rhombohedral RbLi2YCl6 (R-3) by SG4 => lowest optical phonon at the zone centre (negative if imaginary) 45.04 cm⁻¹, mean electronic relative permittivity 2.527, long-wavelength refractive index (mean over directions) 1.590, birefringence (extraordinary less ordinary index) -0.105
orthorhombic Mg2CdZnTe4 (Pmm2), +3.38% [010]/[100] shear strain by DFT (PBEsol) => lowest optical phonon at the zone centre (negative if imaginary) 33.89 cm⁻¹, mean electronic relative permittivity 7.101, long-wavelength refractive index (mean over directions) 2.665
rhombohedral SiSTe (R-3m) by HSE06+D3(BJ) (remark: without LO-TO splitting) => highest zone-center phonon frequency 449 cm-1
cubic HfMnCoGe (F-43m) by PET-OMat-S (machine-learned potential) => lowest optical phonon at the zone centre (negative if imaginary) 182.6 cm⁻¹
monoclinic HfZrNiS4 (Cm) by MACE-MPA-0+D3(BJ) (machine-learned potential) => volume 18 Å³/atom
tetragonal Lu2RuAgC (P4/mmm) by SevenNet-0 (machine-learned potential) => bulk modulus 115 GPa
cubic CaLaAuIn (F-43m) by r2SCAN meta-GGA (remark: without LO-TO splitting) => highest zone-center phonon frequency 163 cm-1
rhombohedral KCd2BO3BrCl (R3) by HSE06 hybrid DFT => density 3.138 g/cm³, mean distance to the nearest neighbour 2.017 Å, lattice constant a 5.222 Å, lattice constant c 29.45 Å, mean distance from the K site to its 6 nearest neighbours 3.343 Å
rhombohedral Ga3Al2N4Sb (R3m) by DFT-LDA => calculated band gap 0.0 eV
monoclinic Ac2YTl3Te6 (C2/m) by r²SCAN+rVV10 (remark: doubtful: it includes the strain energy of another functional's geometry) => formation energy -1.3 eV/atom
orthorhombic Mg2SnZnO4 (Pmm2) by DFT (PBEsol) => static dielectric constant 28
cubic La7Tl (Fm-3m) by SevenNet-0 (machine-learned potential) => shear modulus (Hill average) 3.25 GPa, Young's modulus (Hill average) 9.38 GPa, elastic constant C11 32.30 GPa, elastic constant C12 25.10 GPa, elastic constant C44 3.04 GPa, Poisson's ratio (Hill average) 0.443
rhombohedral Ag2GeCdCl6 (R3) by r2SCAN meta-GGA (remark: without LO-TO splitting) => highest zone-center phonon frequency 253 cm-1
orthorhombic Ag2GeSe2Te (Imm2) by r2SCAN meta-GGA => formation energy -0.2 eV/atom
rhombohedral Sr2MgAl (R3m), with the lattice vectors of Sr2MgZn by DFT (PBEsol) => density of states within about 0.2 eV of the Fermi level 1.025 states/eV per atom, mean Fermi velocity 3.113 10⁵ m/s, Drude plasma energy (mean over directions) 3.197 eV, Drude plasma energy (in the basal plane) 3.035 eV, Drude plasma energy (along c) 3.498 eV, resistivity times mean free path, ρλ (mean over directions) 18.24 10⁻¹⁶ Ω m²
rhombohedral PdSnF6 (R-3m) by PET-MAD-S 1.6 (machine-learned potential) (remark: without LO-TO splitting) => highest zone-center phonon frequency 547 cm-1